{"compound": "Zn3PdIr2Zr3", "space_group": "P-62m, hexagonal", "method": "r2SCAN", "ε′(633 nm)": 4.0, "imaginary part of the dielectric function at 633 nm": 17}
{"compound": "Y2Ag2GeSi", "space_group": "P-6m2", "method": "r2SCAN", "unscreened Drude plasma energy [eV]": 2.63, "minimum Drude plasma frequency over polarization directions [eV]": 1.55, "lowest plasmon energy [eV]": 13.48, "Q_LSP (−ε′/ε″) at 633 nm": 0.10, "absorptance averaged over the solar spectrum in the opaque limit [%]": 47, "visible transmittance T_vis at a film thickness of 10 nm [%]": 29}
{"compound": "Pb3BaK2O8", "space_group": "R3m, rhombohedral", "method": "HSE06", "calculated band gap E_g [eV]": 2.22}
{"compound": "Pt3Pd7", "space_group": "C2/m, monoclinic", "method": "HSE06", "calculated band gap E_g [eV]": 0.00}
{"compound": "InLa4Ge", "space_group": "C2/c, monoclinic", "method": "r2SCAN", "mean net atomic charge of La from Bader analysis [e]": 0.85, "mean net atomic charge of In from Bader analysis [e]": -1.79, "mean net atomic charge of Ge from Bader analysis [e]": -1.62}
{"compound": "SnOHBr", "space_group": "C2/m, monoclinic", "method": "r2SCAN+rVV10", "m*_DOS,h [m0]": 2.9, "effective density of states in the valence band at room temperature [cm⁻³]": 1.3e+20, "energy separation between the two highest valence bands [eV]": 0.18}
{"compound": "V3B3C", "space_group": "Cmcm, orthorhombic", "method": "r2SCAN", "imaginary dielectric function ε_2 (interband only) at 3 eV": 14, "imaginary dielectric function ε_2 (interband only) at 5 eV": 11}
{"compound": "Nb6Sr7O21", "space_group": "R-3, rhombohedral", "method": "r2SCAN", "K_0 [GPa]": 144}
{"compound": "Sc6Ge2BiSe3", "space_group": "C2/m", "method": "r2SCAN", "volume [Å³/atom]": 21.9}
{"compound": "Ag3SbF8", "space_group": "C222, orthorhombic", "method": "r2SCAN+rVV10", "electric field gradient (EFG) V_zz at antimony nuclei [×10²¹ V/m²]": -4.61, "(V_xx − V_yy)/V_zz at the Sb site": 0.87, "magnitude of the Sb quadrupole coupling constant [MHz]": 60.5, "Sb NQR frequency ν_NQR (highest line) [MHz]": 16.3}
{"compound": "HoPrNa2S4", "space_group": "P2/m, monoclinic", "method": "r2SCAN", "volume [Å³/atom]": 23.6}
{"compound": "C4H7CdIN2OS2", "space_group": "P21/c, monoclinic", "method": "r2SCAN+rVV10", "calculated direct gap E_g,dir with spin-orbit coupling included [eV]": 3.60}